{"compound": "Al–O bond cleavage by HF in the aluminum silicate cluster model Al(OH)2(H2O)-OSi(OH)3 in aqueous solution", "system": "pathway with the entering group first bound to the metal, at 1 M etchant with 3 more explicit waters", "method": "PBE0-D3(BJ)/SMD//B3LYP-D4", "remark": "this method missed its lab check; includes the metal's uptake of water; the metal may hold too few waters; forms with a further bridge, which can be much lower, were left out", "Gibbs free energy of association of the separated reactants into the reactant complex at 25 °C [kJ/mol]": -9.6, "relative free energy ΔG of IM1 at 25 °C (bond still intact, new ligand other than water at the metal centre, separated reactants taken as zero) [kJ/mol]": -47.6, "free energy of the hydrogen-transfer transition state TS2 with respect to the isolated reactants at 25 °C [kJ/mol]": -23.1}
{"compound": "the aqueous cleavage of the Ge-Ge bond of Ge(OGeH3)2(GeH3)-GeH3 (a cluster model of germanium under its native oxide) by F⁻", "system": "3 further explicit waters, etchant at 1 mol/L, direct path with no adduct", "method": "ωB97M-V/SMD//B3LYP-D4", "remark": "this method missed its lab check", "Gibbs free energy of association of the separated reactants into the reactant complex at 25 °C [kJ/mol]": 35.3, "G(INT1) − G(separated reactants), bond-cleaved species with a new group at the center, 25 °C [kJ/mol]": 98.8, "relative free energy of the bond-cleaved second intermediate bearing a new group on its center (25 °C, sum of isolated reactants set to zero) [kJ/mol]": 108.1, "ΔG‡ for H transfer via TS3 measured from the separated reactants at 25 °C [kJ/mol]": 117.9, "product-complex free energy at 25 °C, referenced to the free reactants [kJ/mol]": 24.3}
{"compound": "OH⁻-mediated Si–Ge bond breaking with N(CH3)4⁺ participation in the SiGe model compound SiH3-GeH3 in water", "system": "3 more waters included explicitly, 1 mol dm⁻³ etchant with its components already associated, proceeds associatively", "method": "ωB97M-V/C-PCM//B3LYP-D4", "remark": "this method missed its lab check", "Gibbs free energy of association of the separated reactants into the reactant complex at 25 °C [kJ/mol]": 35.8, "ΔG‡(TS1) vs. separated reactants (Si–O formation, 25 °C) [kJ/mol]": 39.2, "ΔG for forming the first intermediate, an adduct, from the separate reactants at 25 °C [kJ/mol]": -1.4, "relative free energy of the bond-cleaved second intermediate bearing a new group on its center (25 °C, sum of isolated reactants set to zero) [kJ/mol]": -16.4, "ΔG‡ for H transfer via TS3 measured from the separated reactants at 25 °C [kJ/mol]": -3.3, "product-complex free energy at 25 °C, referenced to the free reactants [kJ/mol]": -66.7}
{"compound": "aqueous cleavage of the Si-O bond of Si(OH)3-OC2H5 (a cluster model of deposited SiO2) by OH⁻", "system": "3 additional explicit water molecules, 1 M etchant, associative mechanism", "method": "ωB97M-V/C-PCM//B3LYP-D4", "remark": "this method missed its lab check", "Gibbs free energy of association of the separated reactants into the reactant complex at 25 °C [kJ/mol]": -12.0, "ΔG‡(TS1) vs. separated reactants (Si–O formation, 25 °C) [kJ/mol]": 35.1, "ΔG(separated reactants → intermediate adduct) at 25 °C [kJ/mol]": 12.8, "G(TS2) − G(separated reactants) for the Si–O bond-breaking step at 25 °C [kJ/mol]": 36.7, "product-complex free energy at 25 °C, referenced to the free reactants [kJ/mol]": -11.9}